Calculations on an O atom (neighbours Ga at 1.87 Å (which has 4 O), In at 2.17 Å (5 O), In at 2.20 Å (5 O), Zn at 2.36 Å (4 O)) in InGaZnO4 quenched into the amorphous state at 3 K ps⁻¹ (defect-free, quenched sample 3, 1 eV broadening, energy scale calibrated to ZnO's measured peak) with LAK with a full core hole on r2SCAN geometries (remark: not checked against measurements; a learned potential made the glass) yield an O K-edge σ_abs at peak 1 of 3 of 1.07 Mb, a X-ray absorption cross-section σ at the 2nd of 3 O K-edge peaks of 0.74 Mb and an O K-edge absorption cross section at the 3rd of 3 peaks of 0.39 Mb.
Calculations on an O atom (neighbours Ga at 1.91 Å (which has 5 O), Ga at 1.93 Å (5 O), In at 2.13 Å (5 O); 3.03 Å from the defect) at an O vacancy (charge 0; the missing O was bonded to 1 In and 2 Ga; nearest metals Ga at 2.0 Å, In at 2.0 Å, Ga at 2.7 Å, Ga at 3.2 Å and In at 3.5 Å) in amorphous oxide of In and Ga in the atomic ratio 3:1 (1 eV broadening, energy scale calibrated to ZnO's measured peak) with r2SCAN with a full core hole (remark: not checked against measurements; a learned potential made the glass) yield an O K-edge σ_abs at peak 1 of 3 of 1.16 Mb, a X-ray absorption cross-section σ at the 2nd of 3 O K-edge peaks of 0.70 Mb and an O K-edge absorption cross section at the 3rd of 3 peaks of 0.47 Mb.
With r2SCAN with a full core hole, we obtain for an O atom (neighbours In at 2.11 Å (which has 5 O), In at 2.23 Å (4 O), In at 2.25 Å (5 O), In at 2.34 Å (5 O); 2.09 Å from the defect) at an O vacancy (charge +2; the missing O was bonded to 4 In; nearest metals In at 2.1 Å, In at 2.3 Å, In at 2.7 Å, In at 2.9 Å and In at 3.2 Å) in amorphous 10:1:1 indium-gallium-zinc oxide (1 eV broadening, energy scale calibrated to ZnO's measured peak) (remark: not checked against measurements; a learned potential made the glass) an O K-edge σ_abs at peak 1 of 3 of 1.20 Mb, a X-ray absorption cross-section σ at the 2nd of 3 O K-edge peaks of 0.59 Mb and an O K-edge absorption cross section at the 3rd of 3 peaks of 0.65 Mb.
With r2SCAN with a full core hole, we obtain for an O atom (neighbours Ga at 1.87 Å (which has 4 O), Ga at 1.88 Å (4 O), Ga at 1.91 Å (3 O); 3.16 Å from the defect) at an O vacancy (charge 0; the missing O was bonded to 2 In and 1 Ga; nearest metals Ga at 1.5 Å, In at 1.7 Å, In at 2.7 Å, Ga at 3.1 Å and Ga at 3.2 Å) in amorphous oxide of In and Ga in the atomic ratio 1:1 (1 eV broadening, energy scale calibrated to ZnO's measured peak) (remark: not checked against measurements; a learned potential made the glass) an O K-edge σ_abs at peak 1 of 4 of 1.16 Mb, a X-ray absorption cross-section σ at the 2nd of 4 O K-edge peaks of 1.10 Mb, an O K-edge absorption cross section at the 3rd of 4 peaks of 0.72 Mb and a maximum cross-section of the 4th of 4 peaks in the O K-edge absorption spectrum of 0.39 Mb.